Computed values

We ran DD-RSH-CAM on Zn incorporated on the Ge sublattice in Ge4Se3S (P-1) (ordered alloy, host site 2i (neighbors: 1 × S, 2 × Se, ⟨d⟩ = 2.53 Å)) and found that its Zn–S nearest-neighbour bond length for charge 0 is 2.30 angstrom, its Zn dopant offset from the lattice site at q = 0 is 0.76 angstrom, its Zn–S nearest-neighbour bond length for charge -2 is 2.54 angstrom and its Zn dopant offset from the lattice site at q = -2 is 0.37 angstrom.